compound & symmetry & case & functional & remark & result \\
\hline
a-SiO$_{2}$ with 4.1 surface OH sites per nm² & - & band of the O-H stretch of hydrogen-bonded OH bonded to Hf and Si (one mode per cell) at the reacting site before the step O-H* + O-Hf(OH)3* → (O)2Hf(OH)2* + H2O (earlier: HfCl4 binds at O-H and loses Cl as HCl, then H2O replaces the grafted group's Cl with OH, releasing HCl (three times)), 1.5 nm² cell & r2SCAN+rVV10 & such values missed their lab check in r2SCAN+rVV10; one small patch, and a learned potential made the glass & ω$_{harm}$ 3493 cm-1; vibrational wavenumber in the harmonic approximation with hydrogen exchanged for deuterium 2544 cm-1 \\
adsorbate-free Mo(110) & - & band of the C-H stretch of CH bonded to two C and two Mo (the lower in wavenumber of 2 such; one mode per cell) at the reacting site after the step C5H5* → C5H4* + H* (earlier: Cp is adsorbed alone), 1.1 nm² cell & r2SCAN+rVV10 & such values missed their lab check in r2SCAN+rVV10; the product may have lower forms & ω$_{harm}$ 2800 cm-1; vibrational wavenumber in the harmonic approximation with hydrogen exchanged for deuterium 2076 cm-1 \\
cubic Y$_{2}$O$_{3}$ & No. 206 & N$_{O}$-Ca$_{Y}$ associate, charge +2, C1 symmetry, local vibrational mode: the only one, mainly a stretch of O-N & r²SCAN & its lab check passed, but had no case like this & harmonic vibrational wavenumber 1399 cm-1; harmonic wavenumber after ¹⁴N → ¹⁵N isotopic substitution at the defect N atom 1374 cm-1; harmonic LVM frequency with one ¹⁶O located 1.27 Å from the defect N replaced by ¹⁸O 1363 cm-1 \\
β-Si$_{3}$N$_{4}$(0001) covered with NH$_{2}$ (6.0 nm⁻²) and NH (6.0 nm⁻²) & - & band of the C-C stretch of CH2 bonded to C and Ru (mixed with the C-C stretch of CH3 bonded to C; the lower in wavenumber of 2 such; one mode per cell) at the reacting site after the step Ru(dmbd)(CO)3 → Ru(dmbd)(CO)2* + CO (dmbd = 2,3-dimethylbutadiene), 1.5 nm² cell & PBEsol & such values missed their lab check in r2SCAN+rVV10; the product may have lower forms & ω$_{harm}$ 1261 cm-1 \\
hydroxylated monoclinic HfO2(-111), with 2.3 terminal OH and 2.3 bridging OH per nm² & - & band of the Hf-O stretch of OH bonded to two Hf (mixed with the bend of OH bonded to two Hf; antisymmetric Hf-O stretch of O bonded to four Hf; the higher in wavenumber of 2 such; one mode per cell) at the reacting site after the step O-HfCl3* + H2O → O-HfCl2(OH)* + HCl (earlier: HfCl4 binds at O-H and loses Cl as HCl), 1.3 nm² cell & r2SCAN+rVV10 & such values missed their lab check in r2SCAN+rVV10; the product may have lower forms & ω$_{harm}$ 605 cm-1 \\
wurtzite GaN & P63mc & P on N's site next to P on N's site, charge +2, Cs symmetry, local vibrational mode: the highest of 4, mainly a stretch of Ga-P, in a phonon gap & RPBE at r2SCAN's lattice & its lab check passed, but had no case like this & harmonic vibrational wavenumber 474 cm-1 \\
adsorbate-free Ru(0001) & - & band of the rock of CH3 bonded to three Ru (the lower in wavenumber of 2 such; one mode per cell) at the reacting site after the step InMe3 → InMe2* + Me*, 1.0 nm² cell & rev-vdW-DF2 & such values missed their lab check in r2SCAN+rVV10; the product may have lower forms & ω$_{harm}$ 420 cm-1 \\
cuprite (Cu$_{2}$O) & - & Vac$_{O}$-N$_{O}$ associate, charge 0, Cs but nearly C2v symmetry, local vibrational mode: the 2nd highest of 3 & PBEsol at r2SCAN's lattice & its lab check passed, but had no case like this & harmonic vibrational wavenumber 689 cm-1 \\
diamond(111) with one C–H bond at each surface C atom & - & band of the antisymmetric deformation of CH3 bonded to Si (6 modes per cell) at the reacting site after the step C-H* + SiMe3(NMe2) → C-SiMe3* + HNMe2, 0.9 nm² cell & r2SCAN+rVV10 & the product may have lower forms & harmonic IR band position for out-of-plane polarization 1470 cm-1; harmonic wavenumber for an electric field parallel to the surface 1450 cm-1 \\
Ge(100)-2×1 saturated with one OH and one H per dimer (OH groups aligned on one side of the row) & - & band of the O-H stretch of weakly hydrogen-bonded OH bonded to Ge (one mode per cell) at the reacting site after the step O-H* + HfCl4 → O-HfCl3* + HCl, 1.3 nm² cell & PBEsol & the product may have lower forms & ω$_{harm}$ 3445 cm-1 \\
surface-hydroxylated α-Al$_{2}$O$_{3}$(0001) with bridge-bonded OH at an areal density of 15.3 nm⁻² & - & band of the rock of CH3 bonded to C (mixed with the twist of CH2 bonded to C and Zn; the higher in wavenumber of 2 such; one mode per cell) at the reacting site after the step O-SiMe3* + ZnEt2 → O-ZnEt* + SiMe3Et (earlier: SiMe3(NMe2) binds at O-H and loses NMe2 as HNMe2), 1.4 nm² cell & r2SCAN+rVV10 & such values missed their lab check in r2SCAN+rVV10; the product may have lower forms & ω$_{harm}$ 1255 cm-1; vibrational wavenumber in the harmonic approximation with hydrogen exchanged for deuterium 978 cm-1 \\
a-InGaZnO$_{4}$ with 6.9 surface OH sites per nm² & - & band of the bend of OH bonded to Ga and In (one mode per cell) at the reacting site after the step O-H* + O-SiH2(NHtBu)* → (O)2SiH2* + tBuNH2 (earlier: SiH2(NHtBu)2 binds at O-H and loses NHtBu as tBuNH2), 1.2 nm² cell & rev-vdW-DF2 & such values missed their lab check in r2SCAN+rVV10; one small patch, and a learned potential made the glass; the product may have lower forms & ω$_{harm}$ 927 cm-1 \\
H-covered Si(110) & - & loss peak (mostly the Ge-H stretch of GeH bonded to three Si) in the infrared difference spectrum (after less before, reacting groups only, field normal to the surface, 20 cm-1 line width) of the step H* + H* → H2(g) (at two top atoms that face each other across a trough (Ge-H and Ge-H)), 1.3 nm² cell & r2SCAN+rVV10 & the product may have lower forms & ω$_{harm}$ 2068 cm-1 \\
molybdenite (MoS$_{2}$) & No. 194 & O$_{S}$-O$_{S}$ associate, 2H polytype, at the measured lattice, charge 0, D3h symmetry, local vibrational mode: the highest of 4, shared by the defect's O and O & PBEsol & - & harmonic vibrational wavenumber 649 cm-1 \\
hexagonal La2O3 & P-3m1 & Al on La's site next to N on O's site, charge -1, at a 4-fold site of O, C1 but nearly Cs symmetry, local vibrational mode: the 3rd highest of 4 & RPBE at r2SCAN's lattice & its lab check passed, but had no case like this & harmonic vibrational wavenumber 608 cm-1 \\
hydroxylated anatase TiO2(001), with 4.7 terminal OH per nm² & - & band of the O-H stretch of hydrogen-bonded OH bonded to Ti (the lower in wavenumber of 2 such; 2 modes per cell), 1.3 nm² cell & rev-vdW-DF2 & such values missed their lab check in r2SCAN+rVV10; the real surface's full reconstruction is left out & harmonic band position averaged over modes with intensities as weights 2823 cm-1 \\